Calculated properties

| crystal | symmetry | system | functional | remark | result |
|---|---|---|---|---|---|
| Pb3O4 | Pbam | (100) surface | r2SCAN meta-GGA | - | E_surf 0.3 J/m2 |
| PdAl3 | P21/m | (12-1) surface | r2SCAN meta-GGA | - | WF 4.3 eV |
| Ag2GeO3 | P212121 | neutral O vacancy | r2SCAN meta-GGA | - | ΔM_tot per vacancy 0.00 μB |
| MoBe12 | I4/mmm | (110) surface | r2SCAN meta-GGA | - | WF 4.9 eV |
| strontianite (SrCO3) | - | - | r2SCAN meta-GGA | - | magnetic moment 0.0 μ_B/atom |
| CrPt2 | Cmmm | - | r2SCAN meta-GGA | - | ΔH_f -0.4 eV/atom |
| LiLa2FeO6 | R-3 | start: r²SCAN | G0W0 from r2SCAN | - | r2SCAN+G0W0 band gap 2.46 eV; smallest direct QP gap between same-spin bands from single-shot GW on r2SCAN 2.49 eV; CBM exchange splitting ΔE_ex (G₀W₀/r²SCAN) 0.00 eV; quasiparticle spin splitting of the VB edge in r²SCAN-based G_0W_0 0.00 eV |
| W2Al | P-3m1 | - | r2SCAN meta-GGA | - | density ρ 14.10 g/cm³; formation energy with respect to competing phases 74 meV/atom; cohesive energy (E_coh) 6.54 eV/atom; Fermi-level density of states 0.49 per eV per atom |
| Ba3SnO4 | P21/c | (101) surface, slab: large | the study of adsorption in HSE06 (starting from r2SCAN's structures) | - | hydrogen adsorption energy calculated with the HSE06 hybrid functional 0.16 eV |
| PbMg15Zn16S32 | I-4m2 | - | r2SCANh | - | theoretical band gap E_g 2.6 eV |
| Ag2ZrF7 | C2/c | - | r2SCAN+rVV10 | the magnetic order is undecided | magnetic moment 0.1 μ_B/atom |
| TiPd2 | I4/mmm | - | r2SCAN meta-GGA | - | ΔH_f -0.6 eV/atom |